[HSE06 on r2SCAN geometries] amorphous oxide of In and Ga in the atomic ratio 2:1, O atom (bonded to 2 In and 1 Ga; 3.58 Å from the defect) at an O vacancy with one H 4.4 Å away (charge +1; as H on metal; the missing O was bonded to 1 In and 2 Ga; the metals nearest to the vacant site are Ga at 2.1 Å, Ga at 2.5 Å, In at 2.7 Å, In at 3.1 Å and Ga at 3.2 Å) (remark: such values missed their lab check; a learned potential made the glass): ¹⁷O C_Q = 4.30 MHz
[HSE06 on r2SCAN geometries] amorphous oxide of In and Zn in the atomic ratio 1:5, O atom (bonded to 2 In and 2 Zn; 3.14 Å from the defect) at an O vacancy (charge 0; the missing O was bonded to 2 In and 2 Zn; nearest metals In at 1.5 Å, Zn at 2.0 Å, In at 2.5 Å, Zn at 2.5 Å and Zn at 3.3 Å) (remark: such values missed their lab check; a learned potential made the glass; includes a lasting rearrangement of the glass; the sign means little, as η is near 1): ¹⁷O C_Q = -2.04 MHz
[r2SCAN meta-GGA] amorphous InGaZnO_x (In/Ga/Zn molar ratio 2/3/1), O atom (bonded to 1 In, 1 Ga and 1 Zn; 2.93 Å from the defect) at interstitial H (charge -1; as a hydroxyl; nearest metals Ga at 2.3 Å, Ga at 2.4 Å, In at 2.7 Å, In at 2.8 Å and In at 3.0 Å) (remark: such values missed their lab check; a learned potential made the glass; metals trap two of the electrons, and in HSE06 such forms are almost never as stable as charge +1; includes a lasting rearrangement of the glass): ¹⁷O C_Q = 4.96 MHz, EFG asymmetry parameter η = 0.27
[LAK on r2SCAN geometries] amorphous InGaZnO_x (In/Ga/Zn molar ratio 1/1/4), O atom (bonded to 1 Ga and 3 Zn; 3.33 Å from the defect) at an O vacancy with one H 4.2 Å away (charge -1; as H on metal; the missing O was bonded to 4 Zn; the metals nearest to the vacant site are Zn at 1.5 Å, Zn at 1.7 Å, In at 2.1 Å, Zn at 2.7 Å and Zn at 3.3 Å) (remark: such values missed their lab check; a learned potential made the glass; it may ionize in a larger cell; metals trap two of the electrons, and in HSE06 such forms are almost never as stable as charge +1): ¹⁷O C_Q = 2.71 MHz
[r2SCAN meta-GGA] a-Ga2O3, O atom (bonded to 3 Ga at 1.81 to 1.99 Å), sample 7, generated by quenching, no defect introduced (remark: such values missed their lab check; a learned potential made the glass): ¹⁷O C_Q = 4.62 MHz, EFG asymmetry parameter η = 0.66
[HSE06 on r2SCAN geometries] amorphous oxide of In and Zn in the atomic ratio 5:1, O atom (bonded to 3 In and 1 Zn; 2.65 Å from the defect) at an O vacancy with one H 2.8 Å away (charge -1; as H on metal; the missing O was bonded to 2 In and 1 Zn; the metals nearest to the vacant site are In at 1.8 Å, Zn at 1.9 Å, In at 2.5 Å, Zn at 2.7 Å and In at 3.6 Å) (remark: such values missed their lab check; a learned potential made the glass; it may ionize in a larger cell; metals trap two of the electrons, and in HSE06 such forms are almost never as stable as charge +1): ¹⁷O C_Q = 1.54 MHz
[LAK on r2SCAN geometries] amorphous oxide of Ga and Zn in the atomic ratio 1:2, O atom (bonded to 2 Ga and 2 Zn; to 1 Ga and 3 Zn without the defect; 3.64 Å from the defect) at an O vacancy (charge 0; the missing O was bonded to 1 Ga and 3 Zn; nearest metals Zn at 1.4 Å, Zn at 1.8 Å, Zn at 1.8 Å, Ga at 3.2 Å and Zn at 3.2 Å) (remark: such values missed their lab check; a learned potential made the glass; includes a lasting rearrangement of the glass): ¹⁷O C_Q = 3.11 MHz
[HSE06 on r2SCAN geometries] amorphous InGaZnO_x (In/Ga/Zn molar ratio 5/1/3), O atom (bonded to 3 In and 1 Zn at 2.07 to 2.26 Å), sample 6, generated by quenching, no defect introduced (remark: such values missed their lab check; a learned potential made the glass): ¹⁷O C_Q = 2.50 MHz
[r2SCAN meta-GGA] amorphous oxide of In and Zn in the atomic ratio 2:1, O atom (bonded to 3 In; 2.56 Å from the defect) at an O vacancy holding two H (charge +2; as one H on metal and a hydroxyl; the missing O was bonded to 4 In; nearest metals In at 1.9 Å, In at 2.0 Å, In at 2.4 Å, In at 2.6 Å and In at 3.3 Å) (remark: such values missed their lab check; a learned potential made the glass; includes a lasting rearrangement of the glass): ¹⁷O C_Q = 4.55 MHz, EFG asymmetry parameter η = 0.51
[HSE06 on r2SCAN geometries] amorphous Ga-Zn oxide (Ga:Zn = 1:5), O atom (bonded to 4 Zn at 1.93 to 2.08 Å), defect-free, quenched sample 6 (remark: such values missed their lab check; a learned potential made the glass): ¹⁷O C_Q = -1.96 MHz
[r2SCAN meta-GGA] amorphous oxide of In and Zn in the atomic ratio 1:2, O atom (bonded to 1 In and 3 Zn at 1.92 to 2.22 Å), sample 5, generated by quenching, no defect introduced (remark: such values missed their lab check; a learned potential made the glass): ¹⁷O C_Q = 0.93 MHz, EFG asymmetry parameter η = 0.48
[LAK on r2SCAN geometries] amorphous In-Ga-Zn oxide (In:Ga:Zn = 1:4:1), O atom (bonded to 2 In and 2 Ga; 2.65 Å from the defect) at an O vacancy with one H 3.1 Å away (charge -1; as H on metal; the missing O was bonded to 3 Ga; the metals nearest to the vacant site are Ga at 1.6 Å, Ga at 2.3 Å, Ga at 2.6 Å, Ga at 3.0 Å and Zn at 3.2 Å) (remark: such values missed their lab check; a learned potential made the glass; it may ionize in a larger cell; metals trap two of the electrons, and in HSE06 such forms are almost never as stable as charge +1; includes a lasting rearrangement of the glass): ¹⁷O C_Q = 2.33 MHz
[LAK on r2SCAN geometries] amorphous Ga-Zn oxide (Ga:Zn = 2:1), O atom (bonded to 2 Ga and 1 Zn; 3.56 Å from the defect) at an O vacancy with one H 2.6 Å away (charge -1; as H on metal; the missing O was bonded to 3 Ga; the metals nearest to the vacant site are Ga at 1.4 Å, Ga at 1.6 Å, Ga at 2.2 Å, Ga at 3.4 Å and Zn at 3.4 Å) (remark: such values missed their lab check; a learned potential made the glass; metals trap two of the electrons): ¹⁷O C_Q = 4.55 MHz
[r2SCAN meta-GGA] amorphous InGaZnO_x (In/Ga/Zn molar ratio 3/1/1), O atom (neighbours In at 2.20 Å (which has 6 O), In at 2.25 Å (6 O), In at 2.34 Å (6 O), In at 2.44 Å (4 O); 3.35 Å from the defect) at an O vacancy holding one H (charge -1; as H on metal; the missing O was bonded to 4 In; nearest metals In at 2.2 Å, In at 2.3 Å, In at 2.5 Å, In at 2.6 Å and Ga at 3.5 Å) (remark: such values missed their lab check; a learned potential made the glass; it may ionize in a larger cell; metals trap two of the electrons, and in HSE06 such forms are almost never as stable as charge +1; the sign means little, as η is near 1): ¹⁷O C_Q = 2.50 MHz, EFG asymmetry parameter η = 0.82
[r2SCAN meta-GGA] amorphous InGaZnO_x (In/Ga/Zn molar ratio 1/1/2), O atom (bonded to 3 In and 1 Zn at 2.09 to 2.15 Å), sample 8, generated by quenching, no defect introduced (remark: such values missed their lab check; a learned potential made the glass): ¹⁷O C_Q = 2.73 MHz, EFG asymmetry parameter η = 0.15
[HSE06 on r2SCAN geometries] amorphous InGaZnO_x (In/Ga/Zn molar ratio 2/1/3), O atom (bonded to 3 In at 2.08 to 2.13 Å), sample 5, generated by quenching, no defect introduced (remark: such values missed their lab check; a learned potential made the glass): ¹⁷O C_Q = 6.10 MHz
[r2SCAN meta-GGA] amorphous In-Ga oxide (In:Ga = 3:1), O atom (bonded to 3 In; 2.54 Å from the defect) at an O vacancy with one H 2.3 Å away (charge -1; as H on metal; the missing O was bonded to 4 In; the metals nearest to the vacant site are Ga at 1.6 Å, In at 2.2 Å, In at 2.3 Å, In at 2.6 Å and In at 3.7 Å) (remark: such values missed their lab check; a learned potential made the glass; it may ionize in a larger cell; metals trap two of the electrons, and in HSE06 such forms are almost never as stable as charge +1): ¹⁷O C_Q = 4.87 MHz, EFG asymmetry parameter η = 0.27
[HSE06 on r2SCAN geometries] amorphous In-Ga-Zn oxide (In:Ga:Zn = 3:2:1), O atom (bonded to 3 In and 1 Ga; 1.53 Å from the defect) at an O vacancy (charge +2; the missing O was bonded to 2 In, 1 Ga and 1 Zn; nearest metals Ga at 2.0 Å, In at 2.1 Å, Zn at 2.2 Å, In at 2.2 Å and In at 3.4 Å) (remark: such values missed their lab check; a learned potential made the glass): ¹⁷O C_Q = -4.99 MHz
[r2SCAN meta-GGA] amorphous In-Ga-Zn oxide (In:Ga:Zn = 4:1:1), O atom (bonded to 4 In; 3.04 Å from the defect) at an O vacancy (charge 0; the missing O was bonded to 4 In; nearest metals In at 1.8 Å, In at 2.1 Å, In at 2.2 Å, In at 2.8 Å and In at 3.5 Å) (remark: such values missed their lab check; a learned potential made the glass; includes a lasting rearrangement of the glass): ¹⁷O C_Q = 1.93 MHz, EFG asymmetry parameter η = 0.70
[HSE06 on r2SCAN geometries] amorphous InGaZnO_x (In/Ga/Zn molar ratio 1/2/1), O atom (bonded to 1 In, 1 Ga and 2 Zn; 3.25 Å from the defect) at interstitial H (charge -1; as H on metal; nearest metals Zn at 1.6 Å, Ga at 1.9 Å, Ga at 3.0 Å, Ga at 3.1 Å and Ga at 3.2 Å) (remark: such values missed their lab check; a learned potential made the glass; usually not the lowest form at this charge): ¹⁷O C_Q = -2.74 MHz
[HSE06 on r2SCAN geometries] amorphous oxide of In and Ga in the atomic ratio 1:5, O atom (bonded to 2 In and 1 Ga; 3.63 Å from the defect) at an O vacancy (charge 0; the missing O was bonded to 1 In and 2 Ga; nearest metals Ga at 1.3 Å, Ga at 1.8 Å, In at 2.4 Å, Ga at 3.3 Å and Ga at 3.6 Å) (remark: such values missed their lab check; a learned potential made the glass): ¹⁷O C_Q = 6.68 MHz
[LAK on r2SCAN geometries] amorphous InGaZnO4, O atom (bonded to 1 In, 1 Ga and 1 Zn; 2.78 Å from the defect) at an O vacancy with one H 3.4 Å away (charge -1; as H on metal; the missing O was bonded to 3 In and 1 Ga; the metals nearest to the vacant site are Ga at 1.5 Å, Zn at 1.9 Å, Ga at 2.2 Å, Zn at 3.2 Å and Ga at 3.3 Å) (remark: such values missed their lab check; a learned potential made the glass; metals trap two of the electrons, and in HSE06 such forms are almost never as stable as charge +1): ¹⁷O C_Q = 4.94 MHz
[r2SCAN meta-GGA] amorphous oxide of Ga and Zn in the atomic ratio 5:1, O atom (bonded to 1 Ga and 2 Zn; to 2 Ga and 2 Zn without the defect; 2.28 Å from the defect) at an O vacancy (charge 0; the missing O was bonded to 2 Ga and 1 Zn; nearest metals Ga at 1.2 Å, Ga at 1.6 Å, Zn at 2.5 Å, Ga at 3.1 Å and Ga at 3.3 Å) (remark: such values missed their lab check; a learned potential made the glass): ¹⁷O C_Q = 3.93 MHz, EFG asymmetry parameter η = 0.27
[LAK on r2SCAN geometries] amorphous Ga-Zn oxide (Ga:Zn = 1:1), O atom (bonded to 2 Ga and 2 Zn; 3.50 Å from the defect) at an O vacancy holding two H (charge +2; as one H on metal and a hydroxyl; the missing O was bonded to 2 Ga and 1 Zn; nearest metals Ga at 1.7 Å, Ga at 1.9 Å, Zn at 2.3 Å, Zn at 2.7 Å and Ga at 3.4 Å) (remark: such values missed their lab check; a learned potential made the glass): ¹⁷O C_Q = -2.86 MHz
[r2SCAN meta-GGA] amorphous In-Ga oxide (In:Ga = 1:2), O atom (bonded to 2 In and 2 Ga; 2.30 Å from the defect) at an O vacancy holding one H (charge +1; as H on metal; the missing O was bonded to 1 In and 3 Ga; nearest metals Ga at 1.9 Å, Ga at 1.9 Å, Ga at 2.2 Å, In at 2.3 Å and Ga at 3.4 Å) (remark: such values missed their lab check; a learned potential made the glass): ¹⁷O C_Q = -2.60 MHz, EFG asymmetry parameter η = 0.77
[r2SCAN meta-GGA] amorphous InGaZnO_x (In/Ga/Zn molar ratio 10/1/1), O atom (bonded to 4 In; 3.03 Å from the defect) at an O vacancy (charge +2; the missing O was bonded to 3 In; nearest metals In at 1.8 Å, In at 2.4 Å, In at 2.5 Å, In at 3.2 Å and In at 3.3 Å) (remark: such values missed their lab check; a learned potential made the glass): ¹⁷O C_Q = 1.64 MHz, EFG asymmetry parameter η = 0.14
[HSE06 on r2SCAN geometries] amorphous oxide of In and Zn in the atomic ratio 1:1, O atom (bonded to 2 In and 2 Zn; 3.02 Å from the defect) at an O vacancy with one H 4.2 Å away (charge +1; as H on metal; the missing O was bonded to 3 In and 1 Zn; the metals nearest to the vacant site are In at 2.0 Å, In at 2.3 Å, In at 2.5 Å, Zn at 2.6 Å and Zn at 2.6 Å) (remark: such values missed their lab check; a learned potential made the glass): ¹⁷O C_Q = -2.20 MHz
[LAK on r2SCAN geometries] amorphous InGaZnO_x (In/Ga/Zn molar ratio 1/3/2), O atom (bonded to 2 Ga and 1 Zn; 3.49 Å from the defect) at interstitial H (charge +1; as a hydroxyl; nearest metals Ga at 2.4 Å, Zn at 2.6 Å, Ga at 2.7 Å, Ga at 2.9 Å and Zn at 3.0 Å) (remark: such values missed their lab check; a learned potential made the glass): ¹⁷O C_Q = 5.46 MHz
[LAK on r2SCAN geometries] amorphous oxide of In and Ga in the atomic ratio 1:1, O atom (bonded to 3 Ga; 2.38 Å from the defect) at an O vacancy with one H 3.2 Å away (charge -1; as H on metal; the missing O was bonded to 1 In and 2 Ga; the metals nearest to the vacant site are In at 1.7 Å, Ga at 1.7 Å, Ga at 2.2 Å, Ga at 2.6 Å and Ga at 3.5 Å) (remark: such values missed their lab check; a learned potential made the glass; metals trap two of the electrons, and in HSE06 such forms are almost never as stable as charge +1; includes a lasting rearrangement of the glass): ¹⁷O C_Q = 5.40 MHz